1. near-interfacial V_O with a neighboring 2 O → 2 N substitution in the a-SiO2/a-InGaZnO4 stack (model 2), 2.3 Å into the a-InGaZnO4 from interface 1: DFT-HSE06 (remark: one site in one model; the glass itself may hold the carrier; a nearby site is lower; a lower state of another sort isn't counted; the defect moves or rebonds away from this site; includes a wider rearrangement of the stack; an unsure charge correction; its depth differs with its charge; this method missed its lab check) transition level above valence band of amorphous InGaZnO4 (+4/0) 2.21 eV
2. Al on Ga's site with added F near the interface of amorphous Al2O3 on amorphous InGaZnO4, 0.4 Å into the amorphous InGaZnO4 from interface 1: DFT-r2SCAN (remark: one site in one model; the glass itself may hold the carrier; includes a wider rearrangement of the stack; the same calculation in HSE06 missed its lab check) transition level above valence band of amorphous InGaZnO4 (+1/-1) 0.59 eV